Simulation summary

We ran TASK on a Si dangling bond (backed by three Si, a centre of the Pb family) near the interface of HfO2 on SiO2 on Si(110) (0.9 Å into the Si from interface 1, the upper (110) face of Si against SiO2) (remark: one site in one model; shallow levels aren't counted) and found that its preferred charge state for a Fermi level at the Si valence-band edge is 1 e and its thermodynamically stable charge state for E_F at the Si CBM is 0.00 e.
When N vacancy close to the Si(001)/Si3N4 interface (2.4 Å into the amorphous Si3N4 from interface 1, at a site bonded to 3 Si) is calculated with r2SCAN (remark: one site in one model; shallow levels aren't counted; includes a wider rearrangement of the stack), the preferred charge state for a Fermi level at the Si valence-band edge is 1 e and the thermodynamically stable charge state for E_F at the Si CBM is -1 e.
When interstitial H near the interfaces of the ZrO2/SiO2 stack on Si(001) (1.0 Å into the Si from interface 1, the upper (001) face of Si against SiO2, bonded to 2 Si at charge +1, bonded to 1 Zr at charge -1) is calculated with HSE06 (remark: one site in one model; shallow levels aren't counted; its depth differs with its charge), the preferred charge state for a Fermi level at the Si valence-band edge is 1 e and the thermodynamically stable charge state for E_F at the Si CBM is -1 e.
When a Si dangling bond (backed by two Si and one O) with P in place of the Si near the interface of Al2O3 on Si(001) (0.6 Å into the Si from interface 1, the upper (001) face of Si against Al2O3) is calculated with TASK (remark: one site in one model; shallow levels aren't counted; the defect moves or rebonds away from this site), the preferred charge state for a Fermi level at the Si valence-band edge is -1 e and the thermodynamically stable charge state for E_F at the Si CBM is -2 e.
We ran HISS on a near-interface dangling-bond defect on a Si atom bonded to three O atoms, in SiO2 on (111) silicon (model 2) (1.2 Å into the amorphous SiO2 from interface 1) (remark: one site in one model; shallow levels aren't counted) and found that its preferred charge state for a Fermi level at the Si valence-band edge is 1 e and its thermodynamically stable charge state for E_F at the Si CBM is 0.00 e.
When interstitial H near the interface of Si4O5N2 on Si(001) (0.9 Å into the Si from interface 1, bonded to 1 N at charge +1, bonded to 1 Si at charge -1) is calculated with r2SCAN (remark: one site in one model; shallow levels aren't counted; its depth differs with its charge), the preferred charge state for a Fermi level at the Si valence-band edge is 1 e and the thermodynamically stable charge state for E_F at the Si CBM is -1 e.
When V_O near the interfaces of a Hf0.5Zr0.5O2/SiO2 bilayer on Si(001) (4.7 Å into the amorphous Hf0.5Zr0.5O2 from interface 3, the second interface of SiO2 with Hf0.5Zr0.5O2, at a site bonded to 2 Hf + 1 Zr) is calculated with r2SCAN (remark: one site in one model; shallow levels aren't counted; includes a wider rearrangement of the stack; a lower structure may be missing), the preferred charge state for a Fermi level at the Si valence-band edge is 2 e and the thermodynamically stable charge state for E_F at the Si CBM is 0.00 e.
When O vacancy close to the Si(001)/HfO2 interface (6.5 Å into the amorphous HfO2 from interface 1, the upper (001) face of Si against HfO2, at a site bonded to 3 Hf) is calculated with r2SCAN (remark: one site in one model; shallow levels aren't counted; a lower structure may be missing), the preferred charge state for a Fermi level at the Si valence-band edge is 2 e and the thermodynamically stable charge state for E_F at the Si CBM is 1 e.
When O vacancy close to the Si(001)/Si2N2O interface (2.8 Å into the amorphous Si2N2O from interface 2, at a site bonded to 2 Si) is calculated with HSE06 (remark: one site in one model; shallow levels aren't counted), the preferred charge state for a Fermi level at the Si valence-band edge is 2 e and the thermodynamically stable charge state for E_F at the Si CBM is 0.00 e.